First-principles data

* Ta2W (I4/mmm), (001) surface plane, film 19.5 angstroms in thickness: WC (remark: doubtful: it includes the strain energy of another functional's geometry) surface energy σ 2.9 J/m²
* PtN2 (Pa-3), Ni substituting for N, 1 in 16: DD-r2SCANH (remark: doubtful) theoretical largest gap near EF 0.436 eV, theoretical energy gap between occupied and unoccupied states 0.436 eV
* Mg7Sc (I4/mmm): r2SCAN length of lattice vector a 4.506 angstrom, c-axis lattice parameter 17.92 angstrom
* YbAl2Ge2 (P-3m1), (0001) surface plane, film 20.2 angstroms in thickness: PET-OMat-S (machine-learned potential) surface energy σ 0.8 J/m²